Relaxed structures from a DFT study of N on O's site near the interface of amorphous Al2O3 on amorphous InGaZn4O7

They can include metastable forms and reference structures, such as a clean host or a free molecule. Learned potentials proposed many of the starting structures, and made any amorphous part.

A periodic cell (Al104Ga22In22NO309Zn88, charge +2, net moment 1 μB), relaxed in HSE06:
546
Lattice="11 11 0 -11 11 0 0 0 25.5228" pbc="T T T"
O 2.191 11.312 -0.002
Al -7.375 12.344 0.015
Al 3.629 12.348 0.02
Zn 3.577 15.39 0.029
Zn 3.587 4.361 0.054
Zn 0.565 1.352 0.159
Zn 2.326 6.901 0.241
O -2.42 7.771 0.172
Zn 0.562 12.334 0.154
O -5.472 14.87 0.156
O 5.522 14.886 0.155
O -2.437 18.758 0.174
Al -0.308 4.6 0.324
Al -0.302 15.585 0.33
Zn 2.256 17.965 0.347
Zn -0.46 7.91 0.443
Zn -5.909 8.644 0.357
Zn 5.102 8.638 0.37
Zn -0.477 18.901 0.401
Ga -4.349 11.498 0.489
Ga 6.655 11.499 0.487
O -3.988 9.732 0.568
O 7.009 9.73 0.574
In -3.421 5.84 0.652
O 3.205 8.806 0.749
In -3.42 16.828 0.655
O -7.797 8.841 0.763
O 3.004 5.609 1.418
O -4.991 7.218 1.404
O 6.018 7.201 1.426
Zn -2.379 13.306 1.388
Zn 8.631 13.304 1.392
O 3.004 16.607 1.423
O -7.035 12.866 1.673
O 3.969 12.874 1.676
O -0.557 1.567 1.805
O -0.563 12.56 1.805
O -3.223 3.967 2.046
O -3.222 14.991 2.047
O -0.134 4.493 2.107
O 0.834 7.621 2.126
In -3.253 8.454 2.107
In 7.745 8.451 2.109
O -4.118 12.361 2.094
O 6.872 12.364 2.092
O -0.128 15.478 2.117
O 0.879 18.6 2.086
In 5.734 14.202 2.239
In -5.268 14.193 2.251
Zn -6.526 6.526 2.36
Zn 4.463 6.526 2.374
Zn 1.352 5.733 2.532
O -2.395 6.572 2.534
Zn -8.623 8.894 2.594
Zn 2.364 8.876 2.562
Zn 1.371 16.703 2.562
O -2.323 17.601 2.566
Zn -0.323 10.898 2.748
Zn 10.698 10.904 2.747
O -1.466 20.364 2.941
O -1.463 9.348 2.976
O -9.32 10.69 3.019
O 1.677 10.68 3.013
Ga -7.935 11.971 3.023
Ga 3.059 11.965 3.002
Zn 0.33 2.812 3.142
Zn 0.338 13.789 3.145
O 4.868 4.869 3.293
O 4.906 15.882 3.291
Zn -0.511 18.686 3.5
In -2.079 4.829 3.621
Zn -0.484 7.719 3.587
O -7.194 7.91 3.615
O 3.781 7.915 3.615
O -4.027 9.583 3.647
O 6.951 9.578 3.639
In -2.046 15.819 3.62
O 2.176 2.449 3.776
O -6.604 11.02 3.836
O 4.39 11.004 3.816
Zn -4.685 11.636 3.841
Zn 6.307 11.633 3.815
O 2.183 13.43 3.793
O -5.434 13.532 4.336
O 1.936 5.49 4.426
Zn -5.704 8.94 4.426
Zn 5.258 8.965 4.417
O 5.5 13.53 4.358
O 1.969 16.452 4.439
In 3.408 3.884 4.604
Ga -2.345 10.005 4.614
Ga 8.653 10.012 4.582
In 3.469 14.858 4.584
O -0.8 3.419 4.674
O -0.782 14.397 4.684
Zn -5.223 5.739 4.824
O -0.707 11.174 4.764
O 10.275 11.172 4.758
Zn -5.237 16.714 4.811
O 0.944 19.397 4.837
O 0.95 8.43 4.929
O -1.069 6.349 5.01
Zn -9.94 10.353 5.049
Zn 1.094 10.392 5.017
O -1.024 17.318 5.014
Zn 2.617 7.309 5.086
Zn 2.625 18.306 5.07
O -3.418 5.002 5.281
O 7.664 11.431 5.322
O -3.414 16.023 5.26
O -3.319 11.424 5.361
O 6.356 7.379 5.522
O -4.613 7.378 5.562
In 0.358 4.875 5.715
Zn -6.767 11.45 5.725
Zn 4.238 11.529 5.675
In 0.402 15.823 5.732
Ga -2.855 17.868 5.843
O -2.066 19.643 5.791
Ga -2.842 6.868 5.917
O -2.045 8.673 5.866
Zn -1.594 12.548 5.915
Zn 9.411 12.553 5.91
O 4.624 4.646 6.051
In -4.572 14.204 6.144
O 4.63 15.662 6.058
O -5.923 9.731 6.185
O 4.989 9.744 6.204
O -8.626 11.185 6.2
O 2.394 11.198 6.22
In 6.434 14.241 6.16
In -0.218 18.949 6.547
O 1.742 3.565 6.617
In -0.209 8.034 6.653
O 1.781 14.553 6.699
Zn 6.596 10.816 6.831
O 3.278 7.675 6.869
Zn -4.384 10.796 6.893
O 3.23 18.717 6.854
Zn 1.469 1.635 6.99
O -5.646 12.449 7.013
O 5.334 12.452 7.011
Zn 1.475 12.642 7.016
O -2.819 13.478 7.13
O 8.167 13.455 7.123
Zn -5.696 8.123 7.217
Zn 5.353 8.095 7.172
O 0.535 6.193 7.413
Zn 2.884 9.576 7.368
O 0.555 17.159 7.407
Zn -8.27 9.574 7.466
O -0.336 1.439 7.594
O -0.329 12.422 7.597
O 0.735 20.373 7.622
O -2.302 17.862 7.686
O -2.301 6.88 7.754
O 0.888 9.325 7.793
Zn 4.648 5.13 7.935
Zn 4.651 16.136 7.944
O -4.789 15.023 8.149
O 6.223 15.058 8.166
Zn 2.262 6.866 8.28
Zn 2.305 17.789 8.254
O 6.781 9.643 8.351
Zn -1.313 2.837 8.548
Ga 1.902 3.818 8.457
O 5.67 6.737 8.497
O -5.429 6.764 8.538
O -4.272 9.672 8.453
Zn -1.306 13.843 8.537
Ga 1.96 14.796 8.548
Zn -6.796 12.199 8.568
Zn 4.2 12.23 8.56
Zn -3.64 16.557 8.612
Zn 0.005 21.812 8.649
Zn 0.023 10.816 8.662
Zn -3.72 5.632 8.831
Zn -4.043 13.338 8.755
Zn 7.008 13.418 8.78
Zn -0.805 5.726 8.936
O -7.203 10.319 8.938
O -8.497 13.112 8.853
O 2.525 13.073 8.939
Zn -0.72 16.71 8.947
O 3.036 5.123 9.014
In 8.342 8.492 9.027
O 3.912 10.24 9.011
In -2.725 8.516 9.113
O 3.099 16.094 9.118
O -2.251 4.432 9.345
O -2.209 15.479 9.327
O 0.348 4.003 9.388
O 0.376 14.99 9.423
O -1.535 10.121 9.693
O 9.445 10.104 9.697
Zn 5.735 10.39 9.865
O 5.681 12.447 9.891
O -5.353 12.451 9.93
O 2.419 18.693 9.903
O 2.483 7.679 10.004
Zn -5.346 10.259 10.085
O 8.515 12.997 10.096
O -2.475 13.053 10.059
O -0.532 7.108 10.269
O -9.891 10.948 10.276
O 1.091 11.038 10.324
O -0.505 18.09 10.277
O -3.485 7.098 10.408
Zn 5.743 7.05 10.381
Zn -5.507 7.287 10.397
O -3.382 18.168 10.422
In 2.627 9.653 10.597
In -8.181 9.607 10.703
Ga 8.452 11.303 10.796
Ga -2.485 11.383 10.801
In -8.896 12.672 10.941
Ga -2.61 3.658 11.108
Zn 3.216 5.027 11.066
Ga 1.075 7.234 11.115
In 2.18 12.681 11.076
Ga -2.589 14.685 11.065
Ga 1.124 18.238 11.086
Zn 3.466 16.103 11.222
O -6.252 8.857 11.252
O 7.02 10.28 11.311
Zn 0.296 4.349 11.361
Zn -0.343 9.921 11.418
O -3.877 10.418 11.364
Ga -5.634 13.529 11.384
Ga 5.412 13.466 11.396
O -7.367 14.168 11.426
O 6.583 14.889 11.369
O -4.405 14.955 11.375
Zn 0.389 15.394 11.384
Zn -0.268 20.945 11.398
O 3.706 14.157 11.48
N 4.585 6.263 11.633
Zn -2.042 6.951 11.719
O 3.58 11.133 11.736
Zn -1.953 17.959 11.721
O -1.474 4.938 11.843
O -7.584 11.31 11.834
O -1.429 15.925 11.863
O -6.069 6.146 11.952
O 1.142 8.821 12.034
O 1.17 19.803 12.043
O 0.638 2.597 12.1
O 1.567 5.708 12.082
O 0.687 13.649 12.148
O 1.708 16.743 12.077
O 9.616 11.32 12.205
O -1.283 11.42 12.172
O -1.644 8.664 12.634
O -1.606 19.629 12.688
Zn -4.551 5.303 12.789
O 5.05 5.887 12.82
O -2.537 2.644 12.907
O -2.569 13.648 12.911
Zn -6.255 7.872 12.982
Zn -3.303 9.616 13.014
Zn 7.751 9.585 13.016
Zn -4.162 16.085 12.972
Ga -0.854 1.877 13.073
O 5.641 12.587 13.111
O -5.415 12.658 13.107
Ga -0.847 12.957 13.105
Al 4.134 11.469 13.367
Al -6.925 11.563 13.416
O -3.028 6.243 13.624
Zn -0.051 8.595 13.714
O -2.873 17.263 13.723
Zn 0.037 19.582 13.711
Zn -1.39 5.24 13.8
Zn -1.206 16.326 13.823
O 2.907 7.481 13.948
O 3.033 18.55 13.898
Al 1.863 6.027 14.029
O 3.104 12.654 14.018
Zn 1.517 2.697 14.141
O -4.639 8.375 14.117
Ga -3.888 13.275 14.144
Ga 7.107 13.409 14.12
Zn 4.284 14.212 14.069
Zn -6.684 14.288 14.126
Al 2.058 17.077 14.073
O 2.707 4.435 14.245
O 0.133 6.694 14.218
Zn 1.509 13.727 14.157
O 6.264 8.224 14.272
O -6.774 10.024 14.348
O -7.826 12.71 14.295
O 6.171 15.043 14.334
O 2.736 15.426 14.255
O 0.284 17.691 14.293
O 0.166 1.223 14.387
O -0.396 3.777 14.405
O 4.195 9.999 14.38
O 0.135 12.261 14.432
O -0.406 14.758 14.429
Zn 4.732 6.984 14.45
O -4.758 14.956 14.459
O 7.196 10.564 14.61
O -3.815 10.735 14.598
O 1.187 9.651 14.82
O 1.25 20.644 14.838
Al 2.795 8.949 14.911
Al -3.422 7.336 14.982
Al -8.132 8.944 14.957
Al -3.388 18.313 15.069
Al 5.759 9.733 15.297
Al -5.214 9.806 15.265
Al -10.644 11.001 15.556
Al 0.33 11.018 15.564
O -1.918 7.818 15.841
O 7.781 12.847 15.761
O -3.165 12.886 15.818
O 4.335 5.749 15.955
O 1.705 5.952 15.966
Al 0.09 6.735 16.042
O -1.312 10.414 15.973
O 9.708 10.402 15.955
Al 8.107 11.138 15.987
Al -2.89 11.175 16.02
Al 5.92 15.775 16.041
O 4.37 16.645 16.023
O 1.892 17.017 16.037
O -1.953 18.803 15.954
Al -0.237 3.808 16.129
Al 2.87 4.457 16.14
O 4.55 14.164 16.12
Al -0.204 14.771 16.149
Al -5.063 15.702 16.145
Al 0.26 17.712 16.12
O -4.178 6.386 16.232
O -6.42 14.305 16.235
Al 2.999 15.388 16.166
O -4.264 17.355 16.234
O 1.483 3.237 16.277
O 1.521 14.23 16.279
O -0.948 5.425 16.6
O -7.79 8.439 16.595
O 3.168 8.392 16.554
O 5.343 11.137 16.582
O -5.662 11.19 16.573
O -4.586 8.936 16.693
O -0.817 16.42 16.652
O 6.372 8.889 16.753
O -3.612 4.14 16.958
Al -1.269 8.969 16.991
O -3.544 15.169 17.046
Al -1.235 19.974 17.009
O 0.33 8.197 17.071
O -10.106 11.533 17.06
O 0.908 11.533 17.057
Al -6.166 12.804 17.149
Al 4.849 12.755 17.135
O 0.371 19.214 17.085
O -1.156 2.879 17.24
O -1.131 13.895 17.289
Al 3.498 17.458 17.403
Al 1.604 1.986 17.544
Al 3.524 6.504 17.457
Al 7.967 13.52 17.518
Al -2.487 5.364 17.55
Al 1.63 12.978 17.559
Al -3.012 13.525 17.56
Al -2.346 16.326 17.625
O 7.747 11.001 17.74
Al 6.45 7.44 17.832
Al -4.593 7.473 17.793
Al 1.92 8.659 17.819
O -3.263 11.027 17.763
Al 1.962 19.664 17.844
O 3.064 4.771 17.907
O 3.093 15.695 17.947
Al 6.1 10.228 18.016
Al -4.915 10.266 17.997
O -7.724 12.537 17.955
O 3.295 12.505 17.958
O 6.17 13.338 18.208
O -4.825 13.36 18.219
O 5.048 6.516 18.435
O -5.985 6.563 18.426
O -3.239 6.605 18.571
O 2.437 7.223 18.635
O -3.186 17.57 18.569
O 2.423 18.188 18.623
O -1.518 9.433 18.681
O -1.498 20.44 18.695
O 2.222 10.032 18.837
O 1.096 2.959 18.922
O -8.768 10.045 18.856
O 1.111 13.922 18.948
Al -0.812 3.084 19.102
O -1.854 4.575 19.097
O -5.045 8.828 19.063
O 5.991 8.792 19.11
O -2.197 12.9 19.118
O 8.792 12.899 19.087
Al -0.774 14.057 19.143
O -1.78 15.573 19.177
Al -2.053 11.139 19.265
O 5.105 11.118 19.345
Al 8.953 11.143 19.253
O -5.902 11.157 19.336
Al -7.662 11.35 19.27
Al 3.345 11.32 19.268
Al 2.512 4.197 19.47
Al 2.525 15.173 19.506
Al -5.247 14.105 19.74
Al 5.746 14.097 19.726
O -4.551 4.695 20.051
O 1.148 5.301 20.063
Al -5.809 5.937 20.069
Al 5.203 5.926 20.103
Al -0.991 8.504 20.071
O -7.05 14.13 20.095
O 3.953 14.096 20.115
O -4.531 15.695 20.079
O 1.147 16.285 20.072
Al -0.983 19.513 20.089
Al -2.828 5.631 20.155
O 0.734 8.408 20.152
Al -2.808 16.626 20.189
O 0.741 19.413 20.161
Al 2.031 6.967 20.34
O -0.319 11.248 20.268
O 10.683 11.26 20.268
Al 2.034 17.953 20.333
Al -9.811 10.149 20.434
Al 1.184 10.14 20.426
O -1.67 6.999 20.462
O -1.68 18.016 20.485
O 3.574 5.591 20.634
Al -5.96 8.643 20.569
Al 5.051 8.64 20.596
O -3.246 10.803 20.566
O 7.767 10.803 20.565
O 3.577 16.572 20.636
O -8.553 11.435 20.799
O 2.454 11.406 20.796
O -0.462 3.037 20.937
Al 6.122 11.346 20.889
Al -4.89 11.353 20.887
O -7.684 8.329 20.974
O 3.318 8.339 20.98
O -0.444 14.012 20.97
O -5.14 7.161 21.18
O 5.858 7.15 21.21
O -5.104 13.078 21.161
O 5.919 13.072 21.152
Al 0.581 4.366 21.415
Al 0.582 15.36 21.429
O -1.477 9.188 21.646
Al -0.248 1.437 21.668
O -5.709 9.987 21.656
O 5.306 9.984 21.674
Al -0.24 12.41 21.687
O -1.463 20.198 21.666
Al -6.757 13.645 21.848
Al 4.273 13.631 21.854
O 2.199 3.771 22.047
O -2.63 5.555 22.022
O 2.196 14.759 22.045
O -2.619 16.556 22.046
O 1.838 6.636 22.135
O 1.841 17.633 22.136
Al -1.976 7.302 22.184
Al -2.591 10.482 22.23
Al 8.419 10.494 22.235
Al -1.968 18.301 22.21
O -10.046 10.085 22.367
O 0.948 10.078 22.363
Al 3.288 5.345 22.51
O -1.759 12.122 22.524
O 9.243 12.136 22.524
Al 3.293 16.334 22.505
Al -8.65 11.329 22.589
Al 2.359 11.317 22.583
Al -8.016 8.065 22.741
Al 2.977 8.078 22.741
O 3.97 12.146 22.773
O -7.043 12.159 22.776
O -6.283 15.093 22.815
O 4.722 15.082 22.819
O 1.068 1.631 22.934
O -0.207 4.823 22.952
O -3.366 7.941 23.005
O 7.635 7.937 23.018
O -4.164 11.327 22.977
O 6.844 11.331 22.984
O 1.08 12.608 22.95
O -0.204 15.817 22.964
Al -5.02 7.221 23.077
Al 5.978 7.22 23.098
O -6.78 6.826 23.155
O 4.209 6.84 23.172
Al -2.041 4.595 23.336
O -0.57 7.496 23.268
Al -2.028 15.58 23.346
O -0.557 18.496 23.284
Al -0.383 9.309 23.374
Al -5.932 10.558 23.381
Al 5.072 10.565 23.389
O -3.434 14.384 23.396
O 7.565 14.389 23.398
Al -0.379 20.315 23.37
O -7.738 9.846 23.479
O 3.26 9.851 23.486
Al -3.1 12.662 23.534
Al 7.904 12.67 23.537
Al 0.803 6.362 23.635
Al 0.829 17.356 23.649
Al 1.646 3.279 23.767
Al 1.654 14.27 23.767
O -2.033 9.949 23.892
O 8.967 9.953 23.902
Al -4.95 15.218 23.995
Al 6.051 15.225 23.997
O 2.291 5.108 24.094
O -5.24 8.872 24.081
O 5.761 8.871 24.092
O 2.289 16.093 24.085
O -4.457 5.886 24.211
O 1.919 7.887 24.191
O -4.469 16.881 24.224
O 1.944 18.869 24.21
Al -3.292 8.889 24.552
Al 7.706 8.893 24.555
O -7.99 13.737 24.755
O 3.018 13.735 24.755
Al -8.877 9.57 24.991
Al 2.119 9.57 24.999
O 0.394 3.18 25.087
O -1.916 4.76 25.113
O 0.3 9.55 25.086
O -5.946 11.406 25.073
O 5.056 11.408 25.078
O 0.399 14.166 25.09
O -1.916 15.742 25.125
O 0.303 20.538 25.08
O -2.983 12.473 25.256
O 8.02 12.476 25.259
O 0.365 6.164 25.418
O 0.357 17.15 25.419
O -8.821 11.321 25.484
